formula  space group  case  functional  remark  result  experiment
Co1 Ti1  Pnma, #62  -  LDA (VWN)  -  density of states within about 0.2 eV of the Fermi level 0.831 states/eV per atom  -
Cr3Si-type Nb₃Sb  -  +2% axial strain in the [001] direction  AM05  -  density of states within about 0.2 eV of the Fermi level 0.584 states/eV per atom  -
Hg3 Ir2 Sc3  P6̄2m, #189  in the Sc₃Ir₂Ag₃ lattice  r²SCAN+SOC  -  density of states within about 0.2 eV of the Fermi level 0.550 states/eV per atom  -
Bi2 In4 N1 P1  P3m1, #156  under 8 GPa  WC  doubtful  density of states within about 0.2 eV of the Fermi level 0.363 states/eV per atom  -
TiCuAl2  P4/mmm  on the lattice of TiPtAl2  HSE06 hybrid DFT  -  density of states within about 0.2 eV of the Fermi level 0.319 states/eV per atom; mean Fermi velocity 6.203 10⁵ m/s  -
As1 Sc1 Ti2  Cmcm, #63  -  r²SCAN+SOC  -  density of states within about 0.2 eV of the Fermi level 0.611 states/eV per atom; largest spin moment on one atom 0.510 μB; largest orbital moment on one atom, in size 0.007 μB  -
tau-MnAl  -  -  WC  -  density of states within about 0.2 eV of the Fermi level 0.573 states/eV per atom; mean Fermi velocity 4.640 10⁵ m/s; spin polarisation near the Fermi level -36.96 %; largest spin moment on one atom 2.415 μB  MnAl (τ, P4/mmm): ordered moment 1.94 μB (for Mn)
In1 N1 Sc2  R3̄m, #166  +1% axial strain in the [0001] direction  GGA-PBEsol  -  density of states within about 0.2 eV of the Fermi level 0.523 states/eV per atom; mean Fermi velocity 4.437 10⁵ m/s; energy relative to the unstrained cell 0.948 meV/atom; uniaxial stress, positive in tension 1.908 GPa  -